{"formula": "amorphous InGaZnO4", "case": "O atom (bonded to 1 In and 3 Zn at 1.89 to 2.29 Å), defect-free, quenched sample 3", "xc": "r²SCAN", "remark": "such values missed their lab check; a learned potential made the glass", "quadrupole coupling C_Q of ¹⁷O [MHz]": 1.42, "field-gradient asymmetry η": 0.24}